r2SCAN+rVV10 run on amorphous SiO₂ surface model (OH coverage = 4.1 nm⁻²), band of the torsion of CH3 bonded to C (one mode per cell) at the reacting site after the step O-H* + SiMe3(NEt2) → O-SiMe2(NEt2)* + CH4, 1.5 nm² surface cell (remark: such values missed their lab check in r2SCAN+rVV10; one small patch, and a learned potential made the glass; the product may have lower forms; less sure, as it couples to atoms that were held) finished: harmonic vibrational wavenumber ν̃ = 307 1/cm, harmonic band position after H → D exchange = 240 1/cm
RPBE at r2SCAN's lattice run on wurtzite AlN in P63mc, B on Al's site next to C on N's site, charge +2, Cs symmetry, local vibrational mode: the highest of 2, shared by the defect's B and C finished: ω_harm = 1171 1/cm
GGA-PBEsol run on bare Ru(0001), band of the skeletal bend at C bonded to O and Ru (mixed with the skeletal bend at Ru bonded to C and 9 Ru; 4 modes per cell) at the reacting site after the step W(CO)5* → W(CO)4* + CO* (earlier: W(CO)6 dissociates at its bond to CO), 1.0 nm² cell (remark: such values missed their lab check in r2SCAN+rVV10; the product may have lower forms) finished: intensity-weighted mean harmonic frequency = 408 1/cm
RPBE at r2SCAN's lattice run on c-In₂O₃, Sn-O pair (Sn_In–Oᵢ), charge +1, C1 symmetry, local vibrational mode: the only one found about its light atoms, mainly a stretch of O-O (remark: its lab check passed, but had no case like this) finished: ω_harm = 895 1/cm
rev-vdW-DF2 run on amorphous InGaZnO₄ surface model (OH coverage = 6.9 nm⁻²), band of the O-H stretch of OH bonded to Ga (mixed with the O-H stretch of OH bonded to In and Zr; one mode per cell) at the reacting site after the step O-ZrCl3* + H2O → O-ZrCl2(OH)* + HCl (earlier: ZrCl4 binds at O-H and loses Cl as HCl), 1.2 nm² surface cell (remark: such values missed their lab check in r2SCAN+rVV10; one small patch, and a learned potential made the glass; other bonds also changed, which the equation doesn't show; the product may have lower forms) finished: harmonic vibrational wavenumber ν̃ = 3679 1/cm
PBEsol at r2SCAN's lattice run on InP, C-P pair (CP–PIn), charge +1, C3v symmetry, local vibrational mode: the 2nd highest of 8 found about its light atoms, 2-fold degenerate (remark: further local modes may be missing) finished: harmonic mode frequency ω (64-site supercell, Brillouin zone sampled at one point) = 444 1/cm
GGA-PBEsol run on β-Si3N4(0001) with 6.0 NH2 and 6.0 NH per nm², band of the antisymmetric N-H stretch of hydrogen-bonded NH2 bonded to Hf and Si (one mode per cell) at the reacting site before the step N-H* + N-HfCl3* → (N)2HfCl2* + HCl (earlier: HfCl4 binds at N-H and loses Cl as HCl), 1.5 nm² cell (remark: such values missed their lab check in r2SCAN+rVV10) finished: harmonic vibrational wavenumber ν̃ = 3321 1/cm
RPBE at r2SCAN's lattice run on wurtzite GaN in P63mc, Mn on Ga's site next to P on N's site, charge +1, Cs but nearly C3v symmetry, local vibrational mode: the 2nd highest of 3, in a phonon gap (remark: its lab check passed, but had no case like this) finished: ω_harm = 426 1/cm
HSE06 at r2SCAN's lattice run on GaSb, Be-vacancy pair (BeGa–VSb), charge 0, Cs symmetry, local vibrational mode: the 3rd highest of 3 finished: harmonic mode frequency ω (64-site supercell, Brillouin zone sampled at one point) = 268 1/cm
r2SCAN+rVV10 run on Ir(111) with fcc-site O at one-quarter-monolayer coverage in a (2×2) arrangement, band of the bend of CH bonded to two C and Ru (mixed with the bend of OH bonded to two Ir; the 7th highest in wavenumber of 7 such; one mode per cell) at the reacting site after the step RuCp2 → C10H9Ru* + H* (RuCp2 dissociates at a C-H bond of a ring), 1.0 nm² surface cell (remark: such values missed their lab check in r2SCAN+rVV10; the product may have lower forms) finished: harmonic vibrational wavenumber ν̃ = 813 1/cm, harmonic band position after H → D exchange = 605 1/cm
rev-vdW-DF2 run on otherwise adsorbate-free Si(001)(2×1), band of the Si-H stretch of SiH bonded to two Ge and Si (one mode per cell) at the reacting site after the step SiH2* → SiH* + H* (bridging neighbouring atoms of two dimers in one row (Ge and Ge)), 2.4 nm² surface cell (remark: the product may have lower forms) finished: harmonic vibrational wavenumber ν̃ = 1986 1/cm
PBEsol at r2SCAN's lattice run on GaAs, C-vacancy pair (CAs–VAs), charge 0, C1 symmetry, local vibrational mode: the 3rd highest of 3, mainly a stretch of Ga-C finished: harmonic mode frequency ω (64-site supercell, Brillouin zone sampled at one point) = 497 1/cm
HSE06 at r2SCAN's lattice run on ZnO, N-vacancy pair (NO–VZn), charge +1, C1 symmetry, local vibrational mode: the 2nd highest of 3, in a phonon gap (remark: its lab check passed, but had no case like this; the defect's name may not fit its relaxed structure) finished: ω_harm = 336 1/cm
rev-vdW-DF2 run on hydroxylated monoclinic HfO₂(1̄11) slab carrying 2.3 bridging and 2.3 terminal OH groups per square nanometer, band of the O-H stretch of OH bonded to Hf and Zr (one mode per cell) at the reacting site after the step O-H* + ZrCl4 → O-ZrCl3* + HCl, 1.3 nm² surface cell (remark: such values missed their lab check in r2SCAN+rVV10; the product may have lower forms) finished: harmonic vibrational wavenumber ν̃ = 3647 1/cm
GGA-PBEsol run on Mo(110)-(2×1)-O with O in threefold hollows at half-monolayer coverage, band of the up-and-down vibration of H bonded to three Mo (mixed with the in-plane vibration of H bonded to three Mo; one mode per cell) at the reacting site after the step N2H4 → NHNH2* + H* (N2H4 dissociates at a bond to H), 1.1 nm² surface cell (remark: such values missed their lab check in r2SCAN+rVV10; the product may have lower forms) finished: harmonic vibrational wavenumber ν̃ = 1447 1/cm
r²SCAN run on hexagonal La₂O₃, H interstitial (Hᵢ), charge -1, D3d symmetry, local vibrational mode: the 3rd highest of 3, mostly of atoms other than the defect's H (remark: its lab check passed, but had no case like this; may lie within the host's longitudinal optical band) finished: ω_harm = 562 1/cm, harmonic mode frequency ω (70-site supercell, Brillouin zone sampled at one point) = 570 1/cm